Simulation summary

- NiSi2 (#225), Cu_Si: r²SCAN + defect scattering theory (remark: not checked against measurements; the real crystal may never be dilute in its defects) residual resistivity per atomic percent in the dilute limit 8.52 μΩ cm per at.%
- isolated neutral Y–Hf atom pair, lowest-lying state found, central collision (b = 0), energy in the centre-of-mass frame: scalar-relativistic CCSD(T) (remark: not checked against measurements; lacks spin-orbit coupling, which matters here) r_min(E = 10 eV) 1.697 Å, r_min(E = 30 eV) 1.461 Å, r_min(E = 100 eV) 1.179 Å
- amorphous In-Ga-Zn-O (In:Ga:Zn = 3:2:1), Ga atom (bonded to 4 O; 3.92 Å from the defect) at an O vacancy holding one H (charge -1; as H on metal; the missing O was bonded to 3 In and 1 Ga; nearest metals Ga at 2.0 Å, In at 2.3 Å, In at 2.3 Å, In at 2.8 Å and Zn at 3.5 Å): r2SCAN meta-GGA (remark: not checked against measurements; a learned potential made the glass; it may ionize in a larger cell; metals trap two of the electrons, and in HSE06 such forms are almost never as stable as charge +1; includes a lasting rearrangement of the glass; without the cell's charged background, about 0.2 eV higher per unit of positive charge; with the core hole its sign may differ) initial-state Ga 1s core-level binding energy shift relative to the Ga average in the defect-free film -0.26 eV, change in the atom's initial-state Ga 1s binding energy on introducing the defect -0.32 eV
- GaAs (#216), Si solute atom at an As lattice site, coherent TB on (111),, ortho-twin, in the -1 charge state: PBEsol on rescaled r²SCAN geometries (VASP) (remark: not checked against measurements; uncertain by about 0.005 eV from the potential step across the fault) dopant segregation energy at the site closest to the fault plane, taken from the side of the polar fault with the lower dopant energy, negative values meaning segregation is favored 0.020 eV, minimum segregation energy over sites near the planar fault, for the side of the polar fault on which the defect has the lower energy, negative if bound to the fault -0.001 eV
- single nitrogen vacancy close to the hBN/1L WSe2 heterointerface, 1.9 Å into the h-BN from interface 1, total charge +1, reaction: the N vacancy + H2 → 2 H on its cations: HSE06+D3(BJ) (remark: one path at one site in one model; an end point may not be fully relaxed; may include a change elsewhere in the stack; not checked against measurements) barrier for the forward reaction 0.14 eV, reverse barrier 2.00 eV, reaction energy, ΔE -1.87 eV
- gaseous SbFCl, name: chlorofluoroantimony: CCSD(T)//ωB97X-D3(BJ) (remark: not checked against measurements; a ground state's spin is unsure) adiabatic electron affinity 1.66 eV, vertical detachment energy (VDE) of the anion 1.76 eV
- aqueous equilibrium [LaCl(H2O)7]²⁺ + Cl⁻ ⇌ [LaCl2(H2O)7]⁺: r²SCAN-D4/SMD//B3LYP-D4 with 12 explicit outer waters (remark: the same calculation in ωB97M-V/SMD missed its lab check; the method's mean absolute error on like measurements is 1.9 log units; a species may have a lower form; a species often fell apart among outer waters) log K for binding at 25 °C -3.9
- adsorbed N atom on Ir(111): rev-vdW-DF2 d_min(N–Ir), adsorbate N to surface Ir 1.95 Å
- BH3/Cu(111): r²SCAN+rVV10//rev-vdW-DF2 (remark: the same calculation in rev-vdW-DF2 missed its lab check on binding energies) harmonic ΔG_ads at 200 °C, 10 Pa -0.63 eV, harmonic ΔG_ads at 300 °C, 10 Pa -0.39 eV, harmonic ΔG_ads at 400 °C, 10 Pa -0.16 eV
- polar orthorhombic (Pca21) ZrO2 with Ga on 3.12% of the cation sites, Sc on 3.12% of the cation sites and compensating vacancies on 1.56% of the O sites, stress-free, one quasi-random Zr30GaScO63 cell, single domain, axis 1 the long one and 3 along the polarization as counted from fluorite: r2SCAN meta-GGA (remark: not checked against measurements) elastic stiffness constant C44 74 GPa, elastic stiffness constant C55 68 GPa, elastic stiffness constant C66 105 GPa
- polar orthorhombic (Pca21) Hf0.5Zr0.5O2 with Ti on 6.25% of the cation sites, (111)-oriented film, ε = +1% (biaxial), one Hf15Zr15Ti2O64 special quasirandom structure, monodomain, x1 along the long cell axis, x3 along P referenced to fluorite: r²SCAN+rVV10 (remark: not checked against measurements) piezoelectric stress coefficient e33 -1.98 C/m2, piezoelectric stress coefficient e31 -3.18 C/m2, piezoelectric stress coefficient e32 -2.32 C/m2, piezoelectric stress coefficient e15 -0.56 C/m2, piezoelectric stress coefficient e24 0.59 C/m2
- gaseous BFI⁺, cation of: fluoroiodoboron: ωB97M-V//ωB97X-D3(BJ) ground state multiplicity M 1
- an isolated pair of neutral S and Sr atoms, lowest electronic state found, relative to the separate atoms: scalar-relativistic ωB97M-V (remark: not checked against measurements) interaction energy ΔE_int at 1.8 Å 2.730 eV, interaction energy ΔE_int at 2 Å -1.205 eV, interaction energy ΔE_int at 2.2 Å -2.928 eV
- aq. reaction forming GeF2(OH)2 plus Ge(OH)4 from HF plus Ge(OH)3(OGeF(OH)2), in pure water, 1 M undissociated molecules, continuum solvation only: PBE0-D3(BJ)/SMD//B3LYP-D4 (remark: checked against only a few measurements; the continuum hydrates HF too weakly) ΔrG(25 °C) -20.6 kJ/mol
- non-crystalline SiO2 carrying 4.1 OH per nm² of surface, F atom (bonded to Si of the surface) of reacted WF6 (split into F5W (on O) and F (on Si)), adsorption density 0.69 nm⁻²: PBEsol ΔSCF on r²SCAN+rVV10 geometries (remark: not checked against measurements; one small patch, and a learned potential made the glass; the surface is metastable, as it has a lower form; other products may be lower) F 1s binding energy shift relative to F bonded to W in gas-phase WF6 -0.94 eV
- gas-phase reaction SeBr2 + H2O → SeBr(OH) + HBr: transition-state theory on CCSD(T)//PBE0-D3(BJ) (remark: not checked against measurements; the barrier from the reactants' complex may be much higher) log10(k′/s⁻¹), with k′ the pseudo-first-order rate constant at 100 Pa co-reactant and 200 °C -8.8, log10(k′/s⁻¹), with k′ the pseudo-first-order rate constant at 100 Pa co-reactant and 300 °C -6.8, log10(k′/s⁻¹), with k′ the pseudo-first-order rate constant at 100 Pa co-reactant and 400 °C -5.4
- the transition state of the gas-phase ligand exchange WF6 + AlCl3 → WClF5 + AlCl2F, singlet path, step 2 of 2: ωB97X-D3(BJ) absolute value of the imaginary frequency 110 cm⁻¹, d(F–Al) of the additional bond between the reactants 2.10 Å, Mayer bond order of the additional F–Al bond between the two reactants 0.31, net Hirshfeld charge on the first reactant moiety 0.01 e
- aqueous-phase attack of the OH⁻ ion that cleaves the Si–N bond of Si(NH2)3-NHSi(OH)3 (a cluster representing silicon nitride), 3 additional explicit H₂O, etchant at 1 mol L⁻¹, associative reaction path: B3LYP-D4/C-PCM (remark: this method missed its lab check; ωB97M-V's Si-N barriers are far below those from measured etch rates) Gibbs energy change at 25 °C on going from the structure at the foot of the ωB97M-V barrier to the one at its top 65.0 kJ/mol
- wz-ZnO:Li,B with 8.33% Li and 8.33% B as percentages of all cation sites, cell and ions relaxed to zero stress, single Zn40Li4B4O48 SQS cell: r²SCAN+rVV10 average Born effective charge of O perpendicular to the c axis -1.97 e, mean Born dynamical charge of O along [0001] or [001] (c axis) -2.08 e
- adsorbed TiCl4 on the clean p(2×2)-reconstructed Si0.5Ge0.5(100) surface with buckled dimers, adsorbed as the whole molecule, 0.82 per square nanometre: ωB97M-V//r²SCAN+rVV10 (remark: the same calculation in r2SCAN+rVV10 missed its lab check; its spin isn't that in which it was relaxed; partly dissociated, with a bond stretched by over 18%; one random arrangement of the alloy; at best metastable, as a reacted form is lower in r2SCAN+rVV10) adsorption energy (negative if bound) -2.09 eV
- non-crystalline HfO2 with 6.7 surface OH groups per square nanometer, reaction [C2H3O2]* + Hf(MeCp)2Me(OMe) → Me* + [C2H3O2]Hf(MeCp)2(OMe)* (Hf(MeCp)2Me(OMe) = methoxo(methyl)bis(methylcyclopentadienyl)hafnium) at a full inhibitor layer of acetic acid (bound by AcOH + OH* → C2H3O2* + H2O; 6.7 per nm²), cell footprint 1.19 nm²: HSE06-D3(BJ)//r²SCAN+rVV10 (remark: not checked against measurements; one patch of a glass that a learned potential made; other bonds change too) transition-state energy relative to the separated reactants 1.08 eV, energy barrier with respect to the adsorbed state 2.01 eV, final-state energy with products adsorbed, relative to reactants at infinite separation 0.89 eV
- W(110) (clean surface), reaction Mo(PhEt)2 → C16H19Mo* + H* (by C-H scission; Mo(PhEt)2 = bis(ethylbenzene)molybdenum) at a full inhibitor layer of aniline (bound by aniline → C6H6N* + ½ H2; 2.0 per nm²), at a gas pressure of 10 Pa, in a 1.48 nm² simulation cell: transition-state theory on optB88-vdW//r²SCAN+rVV10 (remark: not checked against measurements; a structure isn't fully relaxed; with estimated vibrations) base-10 logarithm of the reactive sticking coefficient, 250 °C 0.0
- reaction Ru(EtCp)(dmpd)(g) + 7 N2H4(g) → Ru(s) + 14 HCN(g) + 17 H2(g), dmpd: 2,4-dimethylpentadienyl: r²SCAN+rVV10//rev-vdW-DF2 (remark: this method missed its lab check, putting depositions too far uphill) reaction energy (electronic) 20.06 eV, Gibbs free energy of reaction at 200 °C and 1 bar partial pressure of each gas 0.01 eV, Gibbs free energy of reaction at 300 °C and 1 bar partial pressure of each gas -3.21 eV, Gibbs free energy of reaction at 400 °C and 1 bar partial pressure of each gas -6.48 eV
- tetragonal (P42/nmc) HfO2 with Mg on 3.12% of the cation sites and compensating vacancies on 1.56% of the O sites, clamped to the polar phase's (001) plane at -2% biaxial strain, in its own lowest orientation, one quasi-random Hf31MgO63 cell: r²SCAN+rVV10 (remark: this method missed its lab check) energy difference from the polar Pca2_1 film, E − E_film(Pca2_1) 53.3 meV per formula unit
- β-Ga2O3 (C2/m) containing H_O defects at 9.5×10²⁰ cm⁻³ (1.67% of all O sites), ordered array of neutral impurities, 3 nearest-neighbor Ga of which 1 tetrahedral, pure host's r2SCAN lattice, local symmetry Cs, spin-orbit coupling neglected: LAK on r²SCAN geometries (remark: not checked against measurements) calculated host bandgap before doping 3.245 eV
- bulk InP (F-43m) in which Si substitutes for 6.25% of the P (N_Si = 1.2×10²¹ cm⁻³), ordered neutral dopants, r2SCAN+rVV10 lattice parameters of the pristine host, spin-orbit coupling neglected: HSE06 on r²SCAN geometries (remark: not checked against measurements) ΔE on doping of the lowest split VBM level -0.675 eV, spectral weight of the lowest sublevel of the split valence band edge 10 %, doping-induced shift of the second-lowest VBM-derived level 0.248 eV, spectral weight of the second-lowest VBM-derived level 89 %
- Si vacancy with added 2 H near the interface of Si3N4 on Si(001), 3.8 Å deep in Si, measured from interface 1: r2SCAN meta-GGA (remark: one site in one model; the defect moves or rebonds away from this site; includes a wider rearrangement of the stack; not checked against measurements) binding energy (positive if bound) relative to 2 separate atoms of interstitial H 8.5 Å into the Si (Fermi level at the VBM of Si) 3.16 eV, binding energy (positive if bound) relative to 2 separate atoms of interstitial H 8.5 Å into the Si (Fermi level at the CBM of Si) 3.72 eV
- BaAg2Sn2 (#139), after r2SCAN structural relaxation: HSE06 hybrid DFT (ρ₀λ)_a, constant mean free path 19.3 ×10⁻¹⁶ Ω m², ρ₀λ product along c (constant mean free path approximation) 13.0 ×10⁻¹⁶ Ω m², ratio λ/⟨σ⟩ of mean free path to direction-averaged conductivity (constant λ) 16.6 ×10⁻¹⁶ Ω m²
- one In atom on free-standing monolayer 1H-MoSe2 with a vacancy of one Mo and three of its Se neighbours (cut from the upper face): r²SCAN+rVV10 (remark: not checked against measurements; leaving the opening costs more) through-sheet diffusion barrier from above, starting at the landing site 0.30 eV, through-layer migration barrier for an atom landing on the lower face, relative to its landing site 0.23 eV, permeation barrier across the sheet, referenced to the lowest-energy site 0.45 eV
- amorphous In-Ga-Zn-O (In:Ga:Zn = 4:2:3), Zn atom (bonded to 4 O at 1.91 to 2.00 Å), non-defective cell, melt-quench realization 4: LAK on r²SCAN geometries (remark: such values missed their lab check; a learned potential made the glass) ⁶⁷Zn quadrupolar coupling constant C_Q -17.9 MHz
- solution-phase equilibrium [MoO2(O2)(OH)]⁻ ⇄ [MoO3(O2)]²⁻ + H⁺ (solvent: water), ligand, in any protonation state: peroxide: ωB97M-V/SMD//B3LYP-D4 with 12 explicit outer waters (remark: this method missed its lab check; the method's mean absolute error on like measurements is 1.6 log units) acidity constant pK_a at 25 °C 7.9, standard Gibbs free energy of reaction at 25 °C 45.1 kJ/mol
- dissociative ionization of gaseous SnCl3Br into SnCl3 + Br⁺ + 2 e⁻ by electron impact: PBE0-D3(BJ)//ωB97X-D3(BJ) (remark: not checked against measurements) thermodynamic threshold (T = 0 K) 14.73 eV